Calculated properties

| crystal | space group | system | method | remark | result |
|---|---|---|---|---|---|
| protonolysis reaction InCl₂F(g) + HCl(g) → InCl₃(g) + HF(g) | - | - | collision theory for hard spheres 5 Å across | not checked against measurements; no saddle was found, and the real rate may be far lower | log10 k_∞ at 100 °C (upper limit, k_∞ in cm³ molecule⁻¹ s⁻¹) -9.4; log10 k_∞ at 200 °C (upper limit, k_∞ in cm³ molecule⁻¹ s⁻¹) -9.3; log10 k_∞ at 300 °C (upper limit, k_∞ in cm³ molecule⁻¹ s⁻¹) -9.3; log10 k_∞ at 400 °C (upper limit, k_∞ in cm³ molecule⁻¹ s⁻¹) -9.3 |
| α-Al2O3 | R-3c | N on O's site next to Zn on Al's site, in its lowest form at each charge | DFT (r2SCAN) | not checked against measurements | relaxation volume in charge state -1 with the Fermi level at the valence band maximum 7.4 Å3; relaxation volume for q = -1, E_F at the CBM -0.5 Å3 |
| solution-phase Si-Si bond oxidation of SiH₂(OH)-SiH₃ (Si cluster model, oxidizer: H₂SO₅, solvent: water) | - | 3 additional explicit water molecules, 1 M preassociated etchant, stepwise oxidation | ωB97M-V/C-PCM//B3LYP-D4 | this method missed its lab check; the change with temperature is unreliable | log10 of the per-bond transition state theory rate in s⁻¹ at 80 °C with 1 M preformed etchant complex -2.9; log10 of the per-bond transition state theory rate in s⁻¹ at 130 °C with 1 M preformed etchant complex -2.0 |
| monoclinic HfO2 | P21/c | Lu on Hf's site next to Ti on Hf's site, charge 0, spin 1/2, about C1 symmetry, nucleus: Lu with 7 O at 2.14 to 2.33 Å, part of the defect, 3.91 Å from the atom with the most spin | hybrid DFT (HSE06) | - | net spin within the atom's Voronoi cell 0.000 electrons |
| hydroxylated β-Ga2O3(010), with 5.8 terminal OH and 5.8 bridging OH per nm² | - | C atom (in C11H25HfN3; bonded to 3 H and N; C-N 1.47 Å) of reacted HfCp(NMe2)3 (turned into C11H25HfN3 (with H2 from the slab, on O)), coverage 0.73 per nm² | r2SCAN ΔSCF on r2SCAN+rVV10 geometries | not checked against measurements; other products may be lower | ΔBE(C 1s) vs. C bonded to 3 H and 1 N in HfCp(NMe2)3(g) 0.97 eV; initial-state contribution to ΔE_B(C 1s), referenced to the C site with one N and 3 H neighbors in Hf(C5H5)(NMe2)3(g) 1.50 eV; final-state (relaxation) contribution to the C 1s binding-energy shift vs C bound to 3 H and one N in gaseous CpHf(NMe2)3 -0.53 eV |
| Σ13 (320)[001] symmetric tilt grain boundary in fcc Cu | - | loaded in tension along the interface normal at 0 K, lateral lattice parameters held fixed, 50-site bicrystal, 3.6 Å narrowest in-plane repeat, 13 Å between GBs | RPBE | not checked against measurements | fractional change in ideal strength under tension relative to the perfect lattice pulled identically in its smallest cell -21.4 % |
| aqueous cleavage of the Hf-O bond in Hf(OH)₃-OAl(OH)₂(H₂O) (cluster model of doped or mixed HfO₂) by OH⁻ | - | hydrolysis in 1 M etchant with 3 extra explicit solvent waters | ωB97M-V/SMD//B3LYP-D4 | this method missed its lab check; the metal has fewer neighbors than in many solids, so may react far more easily than its film; the metal may hold too few waters; ωB97M-V's barriers on metals are below measured ones; forms with a further bridge, which can be much lower, were left out | continuum solvation correction ΔΔG_solv to the free-energy barrier at 25 °C -37.7 kJ/mol; ΔZPE‡ at 25 °C 0.2 kJ/mol; thermal enthalpy contribution to the Gibbs free energy of activation at 25 °C -3.1 kJ/mol; entropic contribution (−TΔS‡) to the Gibbs free energy of activation at 25 °C 6.9 kJ/mol |
| solid V(C11H21Si2)2 (C11H21Si2 has SMILES C[Si](C)(C)c1cc[c-]([Si](C)(C)C)c1) | - | molecular crystal, SG C2/c, 2 f.u./primitive cell | rev-vdW-DF2 | this method missed its lab check on differences between like compounds; this functional's sublimation energies depend on the pseudopotentials | vibrationless sublimation energy Δ_subE at 0 K 138.4 kJ/mol; ΔH_subl at T = 298 K 134.5 kJ/mol; intermolecular cohesive energy (molecules fixed in their crystal conformation) 146.0 kJ/mol; negative of the monomer deformation energy in the crystal (−E_def) -7.6 kJ/mol |